We ran transition-state theory on HSE06-D3(BJ)//r²SCAN+rVV10 on the reaction O-Ru(EtCp)* + O3 → O-Ru(EtCpO3)* (oxidant's insertion; following O-H* + Ru(EtCp)(dmpd) → O-Ru(EtCp)* + Hdmpd; the grafted Ru is bonded to one O and one OH of the surface; dmpd = 2,4-dimethylpentadienyl) on α-cristobalite SiO2(101) with 4.9 single silanols per nm² (1.63 nm² cell) (remark: not checked against measurements; a spin crossing wasn't calculated; its electronic state is in doubt; one determinant describes ozone poorly) and found that its log10 of the rate in s⁻¹ per unoccupied site for gas-phase reactant at 1 Torr crossing the barrier at 200 °C is 2.7, its log10 of the rate in s⁻¹ per unoccupied site for gas-phase reactant at 1 Torr crossing the barrier at 300 °C is 2.6 and its log10 of the rate in s⁻¹ per unoccupied site for gas-phase reactant at 1 Torr crossing the barrier at 400 °C is 2.6. When the reaction SiH3Cl(g) → SiH2Cl* + H* (dissociative adsorption) at two neighbouring rebonded atoms at a step's foot (bare Si and bare Si) on clean silicon (001) 2×1 surface with SB steps of the rebonded type (slab model with a 4.73 nm² lateral cell) is calculated with transition-state theory on HSE06-D3(BJ)//r²SCAN+rVV10 (remark: r2SCAN+rVV10 missed its lab check on barriers; the steps were kept buckled, though a level form with spins is lower in some methods), the log10 of the rate in s⁻¹ per unoccupied site for gas-phase reactant at 1 Torr crossing the barrier at 600 °C is 4.7, the log10 of the rate in s⁻¹ per unoccupied site for gas-phase reactant at 1 Torr crossing the barrier at 800 °C is 4.2, the log10 of the rate in s⁻¹ per unoccupied site for gas-phase reactant at 1 Torr crossing the barrier at 1000 °C is 4.0, the log10 of the rate coefficient in s⁻¹ for crossing the barrier out of the adsorbed state at 400 °C is 11.2, the log10 of the rate coefficient in s⁻¹ for crossing the barrier out of the adsorbed state at 600 °C is 11.4 and the log10 of the rate coefficient in s⁻¹ for crossing the barrier out of the adsorbed state at 800 °C is 11.4. When the reaction Si3H8(g) → SiH(SiH3)2* + H* (dissociative adsorption) at two bonded surface atoms (bare Ge and bare Ge) on otherwise H-saturated Ge(110) (slab model with a 1.36 nm² lateral cell) is calculated with transition-state theory on RPBE//r²SCAN+rVV10 (remark: r2SCAN+rVV10 missed its lab check on barriers), the log10 of the rate in s⁻¹ per unoccupied site for gas-phase reactant at 1 Torr crossing the barrier at 300 °C is -9.2, the log10 of the rate in s⁻¹ per unoccupied site for gas-phase reactant at 1 Torr crossing the barrier at 400 °C is -7.8 and the log10 of the rate in s⁻¹ per unoccupied site for gas-phase reactant at 1 Torr crossing the barrier at 500 °C is -6.7. We ran transition-state theory on r²SCAN+rVV10 on the reaction Si2H6(g) → Si2H5* + H* (dissociative adsorption; Si2H5 goes to the Ge atom and H to the Si atom) at the two atoms of one dimer (bare Si and bare Ge) on clean Si(001)-2×1 (2.36 nm² cell) (remark: this method missed its lab check on barriers) and found that its log10 of the rate in s⁻¹ per unoccupied site for gas-phase reactant at 1 Torr crossing the barrier at 400 °C is 3.5, its log10 of the rate in s⁻¹ per unoccupied site for gas-phase reactant at 1 Torr crossing the barrier at 600 °C is 3.0, its log10 of the rate in s⁻¹ per unoccupied site for gas-phase reactant at 1 Torr crossing the barrier at 800 °C is 2.7, its log10 of the rate in s⁻¹ per unoccupied site for gas-phase reactant at 1 Torr crossing the barrier at 1000 °C is 2.6, its log10 of the rate coefficient in s⁻¹ for crossing the barrier out of the adsorbed state at 400 °C is 9.6 and its log10 of the rate coefficient in s⁻¹ for crossing the barrier out of the adsorbed state at 600 °C is 10.1.